Calculated properties

[PBEsol+SOC] Be5Hf (P6/mmm): formation energy per atom = -0.23 eV atom⁻¹
[CHGNet 0.3.0 (machine-learned potential)] WAs2 (C2/m), +1% biaxial strain in the (001) plane: strain energy = 1.372 meV per atom, ⟨σ∥⟩ (tension positive) = 1.280 GPa
[r²SCAN+D3(BJ)] monoclinic HfZrSnS6 (No. 8), +2% biaxial strain in the (001) plane, other dimensions held: calculated electronic band gap = 0.93 eV
[LDA] tetragonal xenon difluoride (No. 139), at 4 GPa: lowest q = 0 optical phonon frequency ν_opt (minus sign if imaginary) = 175.7 cm^-1